crystal	space group	system	theory	remark	result
6-cation-layer unsupported (101) slab of polar Pmn2_1 HfO$_2$	-	indexed to 3.4 Å × 5.1 Å × 3.8 Å, 2 H$_2$O on each surface per 26 Å² of cell area, surfaces labelled according to the as-cut polarization	PBEsol on r2SCAN+rVV10 geometries	not checked against measurements	relative energy of the parent bulk polymorph, referenced to bulk monoclinic P21/c 115.1 meV per cation
α-cristobalite SiO2(101) with 4.9 single silanols per nm²	-	reaction Co(CO)3(NO) → Co(CO)2(NO)* + CO (neutral ligand's displacement), 1.63 nm² cell	r2SCAN+rVV10	-	difference in zero-point energy between the transition state and the adsorbed state -0.07 eV; ZPE(TS) − ZPE(separated reactants) -0.05 eV; zero-point vibrational energy (ZPVE) correction to the adsorption energy of the reactant before it reacts 0.02 eV; zero-point vibrational energy (ZPVE) correction to the reaction energy between separated reactants and separated products -0.06 eV
non-crystalline Ga-Zn oxide of metal composition Ga:Zn = 1:2	-	O atom (bonded to 4 Zn; 2.61 Å from the defect) at an O vacancy holding two H (charge +2; as one H on metal and a hydroxyl; the missing O was bonded to 4 Zn; nearest metals Zn at 1.8 Å, Zn at 1.9 Å, Zn at 2.1 Å, Zn at 2.4 Å and Zn at 3.4 Å)	r2SCAN meta-GGA	such values missed their lab check; a learned potential made the glass	oxygen-17 quadrupolar coupling C_Q -3.08 MHz; EFG tensor asymmetry 0.79
SiO$_2$ layer on Si$_{0.5}$Ge$_{0.5}$(001) strained to match silicon in-plane	-	Si dangling bond (backed by two Si and one Ge, a centre of the Pb family) near the interface, 0.9 Å into the Si0.5Ge0.5 from interface 1, total charge 0, reaction: Si-H → bare Si + H in a nearby bond	r2SCAN meta-GGA	one path at one site in one model; more than one step, with one saddle converged; the products have a lower arrangement; the same calculation in HSE06 missed its lab check	energy of the transition state relative to the final state 0.59 eV
bcc W Σ13(510)[001] symmetric tilt GB with Si solute	-	interstitial solute, areal density 1.3 nm⁻²	r2SCAN meta-GGA	-	shortest Si–W interatomic distance 2.47 Å; Bader charge q$_B$ of the Si impurity -0.75 e; normal expansion relative to the clean grain boundary 0.12 Å
intermediate of the gas-phase ligand exchange MoOF4 + Al(N(CH3)2)3 → MoO(N(CH3)2)F3 + Al(N(CH3)2)2F	-	2S+1 = 1, both reactant-side and product-side bonds present	r2SCAN-D4//ωB97X-D3(BJ)	not checked against measurements	relative enthalpy ΔH at 298 K (isolated reactants taken as zero) -181.1 kJ/mol
amorphous indium gallium zinc oxide with an atomic ratio of In:Ga:Zn = 2:1:3	-	Zn atom (bonded to 4 O; to 5 O without the defect; 3.98 Å from the defect) at an O vacancy holding two H (charge 0; as two H on metals; the missing O was bonded to 1 Ga and 3 Zn; nearest metals Zn at 1.9 Å, Zn at 2.0 Å, Zn at 2.5 Å, Ga at 3.2 Å and Zn at 3.3 Å)	HSE06 on r2SCAN geometries	such values missed their lab check; a learned potential made the glass	nuclear quadrupole coupling constant C_Q of ⁶⁷Zn -19.5 MHz
a-Ta$_2$O$_5$ with OH coverage of 4.7 nm⁻²	-	Al atom (in C3H8AlO2; bonded to 2 O, and to 2 O of the surface) of the adsorbed product of the step O-AlMe(OiPr)* + H2O → O-Al(OH)(OiPr)* + CH4 (earlier: AlMe2(OiPr) monomer binds at O-H and loses Me as CH4), 0.79 nm⁻² coverage	r2SCAN ΔSCF on r2SCAN+rVV10 geometries	its lab check passed, but had no case like this; one small patch, and a learned potential made the glass; the surface is metastable, as it has a lower form; its calibration, in a metal, may not carry over; the product may have lower forms	E$_B$(Al 2p3/2) (adsorbate-free surface E$_{vac}$ = 0, calibrated to one experimental line) 78.56 eV
the reaction H2O* + I* → HI* + OH* on Si-terminated HfSi(210) (axes b < c < a)	-	-	r2SCAN+rVV10//rev-vdW-DF2	not checked against measurements	energy of reaction with all species adsorbed separately 0.90 eV
HCHO(ads) → HCO(ads) + H(ads) on Ru(0001) with 0.6 nm⁻² of preadsorbed para-cymene	-	1.59 nm² cell, cymene: p-cymene	optB88-vdW//rev-vdW-DF2	the same calculation in rev-vdW-DF2 missed its lab check on clean surfaces' barriers	E$_a$ from the adsorbed reactant 0.20 eV
initially bare cubic TaN(100), after adsorbing 15.6 F per nm²	-	reaction HF(g) → F(surface) + 1/2 H2(g), 0.77 nm² cell	r2SCAN+rVV10	not checked against measurements; a rebuilt layer, which a real surface needn't reach; r2SCAN+rVV10's magnetism here may be an artefact; the slab may be too thin; the starting surface has a lower form	integral reaction energy at this coverage, averaged from zero coverage -1.87 eV
elemental silicon	No. 227	interstitial Ca at the 90° Shockley partial, Burgers vector 1/6⟨112⟩, line along ⟨110⟩, glide plane (111), core structure: glide set, with the double-period reconstruction, one defect per 15.4 Å of line	r2SCAN meta-GGA	not checked against measurements	charge transition level ε(+2/+1) at the dislocation core, relative to the bulk VBM 0.52 eV; Fermi level above the bulk VBM at which the defect in the bulk changes between charge states +2 and +1 0.57 eV
non-crystalline In-Zn oxide of metal composition In:Zn = 2:1	-	Zn atom (bonded to 4 O; 3.86 Å from the defect) at an O vacancy (charge 0; the missing O was bonded to 4 In; nearest metals In at 1.4 Å, In at 2.0 Å, In at 2.4 Å, In at 2.8 Å and Zn at 3.7 Å)	LAK on r2SCAN geometries	such values missed their lab check; a learned potential made the glass	nuclear quadrupole coupling constant C_Q of ⁶⁷Zn 18.5 MHz
dizinc stannate	No. 91	Er substituting for Sn, Δμ$_i$ = 0 for all elements, relative to the elemental phases	r2SCAN with HSE06 band edges	the guest's 4f shell is frozen; not checked against measurements	energy of defect formation with the Fermi level at the gap centre -2.69 eV; stable charge state q at midgap E$_F$ -1 e
Se-doped Si (Fd-3m, 3.9×10²⁰ cm⁻³, 0.781 at.% substitutional Se)	-	without spin-orbit coupling, periodic arrangement of neutral dopant atoms, undoped bulk r2SCAN cell dimensions	HSE06 on r2SCAN geometries	not checked against measurements; its carriers are neither clearly free nor bound; the conduction band edge is ill-defined	ΔE$_C$ on doping, lowest sublevel of the split edge -0.245 eV; fraction of conduction-band-edge spectral weight in the lowest of the split levels 43 %; doping-induced shift of the second-lowest level of the split conduction band edge 0.048 eV; Bloch spectral weight of the next-to-lowest level of the split CB edge 37 %; 3rd-lowest CBM sublevel shift (doped minus undoped) 0.217 eV; spectral weight of the third-lowest split conduction-band-edge level 19 %
the reaction Al(CH3)2Cl* → Al(CH3)Cl* + CH3* on Al/Sc-terminated Al3Sc(111) precovered with 16.4 Al per nm²	-	1.16 nm² cell	optB88-vdW//rev-vdW-DF2	the same calculation in rev-vdW-DF2 missed its lab check on clean surfaces' barriers; the surface itself rearranges; an adsorbed state may be short-lived; the saddle has no imaginary mode on a rigid slab	E$_a$ from the adsorbed reactant 0.23 eV
Al$_7$BN$_8$	No. 8	P substituting for N, ordered alloy, Wyckoff position 2a, neighbors: 1 B + 3 Al, mean distance 1.83 Å	r2SCAN with HSE06 band edges	-	zero-phonon line (ZPL) for electron capture at q = +2 3.59 eV; E$_{rel}$ (e⁻ capture at q = +2) 2.10 eV; avg. phonon energy (e⁻ capture at q = +2) 48 meV; lower limit of the Huang-Rhys parameter for electron capture at q = +2 43.8; classical barrier for electron capture by multiphonon emission at a center of charge +2 0.27 eV; spectral width of the emission at T = 300 K (e⁻ capture, initial q = +2) 0.87 eV
magnesium monoxide	No. 225	Pd substituting for Mg, total magnetic moment 1 μB for q = +1 and 2 μB for q = 0	DD-r2SCAN	the carrier changes its orbital on the way; such barriers missed their lab check, and real ones can be far lower	classical thermal barrier for electron capture from the 1D configuration-coordinate model, starting charge state +1 2.16 eV; Marcus barrier for valence-band hole capture by the 0 charge state 0.26 eV
aqueous-phase Si–O bond-breaking reaction between H$_3$PO$_4$ and SiF$_3$-OH	-	explicit solvation by 3 further H2O, 1 mol dm⁻³ etchant, by an associative mechanism	LC-ωPBE-D3(BJ)/SMD//B3LYP-D4	this method missed its lab check; no saddle was found, so a constrained structure stands in for it	Gibbs free energy of TS3 (Si-O bond cleavage) relative to the separated reactants at 25 °C 43.9 kJ/mol
4H-carborundum	No. 186	missing Si atom neighboring S substituting for C, most stable configuration of each charge state	r2SCAN meta-GGA	the spin is unsure; not checked against measurements	lowest eigenvalue of the elastic dipole tensor in charge state +1, with the Fermi level at the VBM (positive for lattice expansion) 8.0 eV; intermediate principal value of the force dipole tensor (elastic dipole, positive for dilation of the crystal) in the +1 charge state, E$_F$ at the valence band top 13.1 eV; elastic dipole tensor, max. principal value (q = +1, E$_F$ at VBM, > 0 for expansion) 14.5 eV
dissociation of adsorbed SiCl$_4$ into adsorbed SiCl$_3$ and adsorbed Cl on Ni-terminated δ-Ni$_2$Si(100), axes ordered b < a < c, at a SiCl precoverage of 3.8 nm⁻²	-	1.05 nm² surface supercell	optB88-vdW//rev-vdW-DF2	the same calculation in rev-vdW-DF2 missed its lab check on clean surfaces' barriers; the saddle is mainly another motion than the bond's breaking	E$_a$ from the adsorbed reactant 0.51 eV; reverse activation barrier from the separately adsorbed products 1.46 eV
decomposition of Si$_3$H$_8$* into SiH$_3$SiHSiH$_3$* and H* over Si-terminated C54 TiSi$_2$(111) with N(CH$_3$)$_2$ preadsorbed at 3.7 × 10¹⁴ cm⁻²	-	1.36 nm² surface supercell	optB88-vdW//rev-vdW-DF2	the same calculation in rev-vdW-DF2 missed its lab check on clean surfaces' barriers; the surface itself rearranges; the layer rearranges into a higher form than its reference, and a lower one may exist	reverse activation barrier from the separately adsorbed products 0.59 eV
c-boron nitride	-	Fe substituting for B, within the relaxation time approximation at 300 K, 1 × 10^20 defects per cm^3, each with charge -1 and 4 unpaired electrons, no scattering by free carriers	r2SCAN + T-matrix and Boltzmann transport	this method missed its lab check on dopants that give free carriers; the defect's scattering is probably a little low; leaves out scattering by the defect's spin or reorientation	phonon frequency at 50% thermal conductivity accumulation 11 THz; mean free path below which phonons carry 50% of the heat 92 nm
unsupported monoclinic θ-Al$_2$O$_3$(010) film (C2/m, 10 cation layers)	-	orientation given for a 11.8 × 2.9 × 5.6 Å bulk cell, each surface carrying 3 adsorbed HF per 64 Å²	r2SCAN+rVV10	the same calculation in HSE06 missed its lab check; sensitive to the arrangement of H; the k-mesh can miss a band edge	ionisation energy from the bulk band edge (mean of both faces) 8.27 eV